| Compound | Space group | Theory | Bulk modulus B0 [GPa] | experiment |
|---|---|---|---|---|
| zinc-blende AlP | F-43m | DFT (PBE) | 83 | bulk modulus 95 GPa |
| GaLaNi₂Si | #107 | PET-OMat-S (machine-learned potential) | 101 | - |
| BC₂Hf₃ | #139 | DFT (PBE) | 213 | - |
| TiMoRh3Co3 | P4mm | PET-OMat-S (machine-learned potential) | 220 | - |